Calculated properties

r2SCAN+U gives NiPt12O16 [P-1] an intraband plasma frequency of 3.10 eV, an RMS Fermi velocity of 3.50 ×10⁵ m/s, a bulk resistivity × electron mean free path of 22.4 ×10⁻¹⁶ Ω m², a lowest Drude plasma frequency of 2.46 eV, a largest principal plasma frequency of 3.48 eV and a best-axis ρλ of 18.3 ×10⁻¹⁶ Ω m².